- Zr6CO2, (10-10) surface slab, slab thickness of about 15 Å, indexed in the ordered cell, O atoms nearest the surface replaced with N: r2SCAN meta-GGA N(E) within ~0.2 eV of EF 0.731 states/eV per atom
- tetragonal Cu4Si (I4/m, no. 87), (110)-oriented surface, 7.9 Å thick film: DFT-LDA N(E) within ~0.2 eV of EF 0.310 states/eV per atom